{"compound": "Co2Mo", "space_group": "No. 227", "system": "-0.75% uniaxial strain parallel to [001]", "method": "MACE-MPA-0 (machine-learned potential)", "volume [Å³ per atom]": 12}
{"compound": "HfZrC2", "space_group": "Fd-3m", "method": "PET-MAD-S 1.6 (machine-learned potential)", "formation enthalpy [eV per atom]": -1.1}
{"compound": "AlMgO4Sc", "space_group": "No. 160", "system": "+0.5% (0001) biaxial strain", "method": "rigid-ion Morse (force field)", "volume [Å³ per atom]": 11}
{"compound": "MgNiO2", "space_group": "No. 166", "method": "r2SCAN", "net magnetization [μB per atom]": 0.5}
{"compound": "AuIn2", "space_group": "Fm-3m", "method": "PBE", "a-axis lattice constant [angstrom]": 6.700, "density ρ [g/cm3]": 9.421, "⟨dNN⟩ [angstrom]": 2.901, "expt.": "a = 6.502 Å (fluorite), density 10.3 g/cm³"}
{"compound": "Na3CuI4", "space_group": "P-43m", "method": "PBE", "lowest optical-branch frequency at the BZ center (negative for an imaginary mode) [cm⁻¹]": 27.64, "average high-frequency dielectric constant": 3.172}
{"compound": "Bi2Ni3Sn2", "space_group": "No. 8", "system": "+3% uniaxial strain parallel to [100]", "method": "RPBE", "density of electronic states g(E) within roughly 0.2 eV on either side of the Fermi level [states/eV per atom]": 0.455}
{"compound": "B5N2P3", "space_group": "Imm2", "system": "+2% biaxial strain in the (010) plane", "method": "HSE06@PBE", "computed E_gap [eV]": 1.6}
{"compound": "octalithium plumbate (Li8PbO6)", "space_group": "No. 148", "system": "[0001] axis strained by +1.6%, remaining dimensions unchanged", "method": "WC", "energy difference ΔE with respect to the unstrained lattice [meV per atom]": 1.179, "axial stress under uniaxial loading (tensile positive) [GPa]": 2.434}
{"compound": "CdCl4Mn", "system": "free-standing 2D crystal, in-plane εxx = εyy = +1.2%", "method": "HSE06", "computed E_gap [eV]": 4.7}
{"compound": "CdCo2O3", "space_group": "No. 156", "method": "PBE", "remark": "not the ground state", "largest local spin magnetic moment μ_spin [μ_B]": 2.516}
{"compound": "CGa2S", "space_group": "No. 160", "method": "GW (G0W0@PBE)", "computed E_gap [eV]": 1.4}
{"compound": "potassium hexafluorohafnate (K2HfF6)", "space_group": "No. 15", "system": "+2% (001) biaxial strain", "method": "PBEsol", "energy difference ΔE with respect to the unstrained lattice [meV per atom]": 2.297, "mean in-plane normal stress in the tension-positive convention [GPa]": 1.432}
{"compound": "HfO6SrTi2", "space_group": "No. 123", "method": "MACE-MPA-0 (machine-learned potential)", "lowest optical-branch frequency at the BZ center (negative for an imaginary mode) [cm⁻¹]": -179.3}
{"compound": "ordered CdS0.5Te0.5", "space_group": "No. 115", "method": "LDA", "bulk modulus [GPa]": 54}
{"compound": "BC2Hf3", "space_group": "No. 139", "system": "P = 16 GPa", "method": "rSCAN", "density of electronic states g(E) within roughly 0.2 eV on either side of the Fermi level [states/eV per atom]": 0.242}